Formula & Symmetry & System & Theory & Remark & Result \\
\hline
W2Mo13 & P-1 & (100) surface, 10.2 Å film & DFT (PBEsol) & - & near-Fermi-level density of states (DOS, window half-width ≈ 0.2 eV) 0.783 states/eV per atom \\
CoCuAl & P3m1 & neutral Cu vacancy, 27-atom cell, from the pure elements & BLYP & doubtful: it includes the strain energy of another functional's geometry & energy of formation 0.68 eV \\
Ag$_{3}$CuAl$_{2}$ & P4mm, tetragonal & - & HSE06 hybrid DFT & - & calculated E$_{gap}$ 0.00 eV \\
La$_{2}$Sc$_{2}$In$_{2}$O & I4/mmm, tetragonal & lead incorporated on the indium sublattice, 1 in 10 & r2SCAN meta-GGA & - & near-Fermi-level density of states (DOS, window half-width ≈ 0.4 eV) 0.662 states/eV per atom \\
CrPt$_{9}$Ga$_{2}$ & P4/mmm, tetragonal & cadmium incorporated on the gallium sublattice, 1 in 8 & r2SCAN meta-GGA & - & lattice parameter a 3.919 Å; lattice constant c 11.71 Å; average bond length at the dopant site (12 nearest neighbors) 2.822 Å; lattice volume change on a per-atom basis 0.638 % \\
(100) Rb$_{2}$HgGeSe$_{4}$ surface & I$\bar{4}$, tetragonal & 15.5 Å film & mBEEF & - & conduction band minimum below the vacuum level 3.91 eV \\
(100) LaNiAgSi$_{2}$ surface & P4/nmm, tetragonal & 4.2 Å film & DFT (PBEsol) & doubtful & near-Fermi-level density of states (DOS, window half-width ≈ 0.2 eV) 0.502 states/eV per atom \\
L12 VRh$_{3}$ & - & - & AM05 & - & near-Fermi-level density of states (DOS, window half-width ≈ 0.4 eV) 0.760 states/eV per atom \\
wadsleyite (Mg2SiO4) & Imma & Ni substituting for Mg (site 2 of 3), 1 in 16 & PBEsol+DMFT & - & largest long-lived d-shell local moment in the paramagnetic state 1.879 μB; maximum short-time (τ = 0) d-shell moment 1.910 μB \\
(11$\bar{2}$0) Pb$_{2}$SnSeTe$_{2}$ surface & P3m1, trigonal & 4.4 Å film & PET-MAD-S 1.6 (machine-learned potential) & - & γ$_{surf}$ 0.20 J/m^2 \\
Ti$_{2}$TaBi & - & (110) thin film, about 12 Å thick & r2SCAN meta-GGA & - & workfunction 4.18 eV \\
(100) AgCuIn$_{2}$Se$_{4}$ surface & I$\bar{4}$2m, tetragonal & 5.9 Å film & HLE16 & - & valence band maximum below the vacuum level 6.73 eV \\
(11$\bar{2}$0) ScTlGeCl$_{6}$ surface & P312, trigonal & 13.4 Å film & r2SCAN meta-GGA & - & calculated E$_{gap}$ 3.49 eV \\
CoPdO$_{3}$ & R$\bar{3}$, rhombohedral & - & HSE06 hybrid DFT & - & near-Fermi-level density of states (DOS, window half-width ≈ 0.4 eV) 0.621 states/eV per atom \\
BaPb$_{2}$S$_{3}$ & P$\bar{3}$m1, trigonal & - & DSH & - & calculated maximum gap around the Fermi energy 1.937 eV; calculated occupied-unoccupied gap 1.937 eV \\
(001) Ca$_{3}$Pt$_{4}$Ga$_{2}$ surface & C2/m, monoclinic & 16.9 Å film & HSE06 hybrid DFT & - & workfunction 2.90 eV \\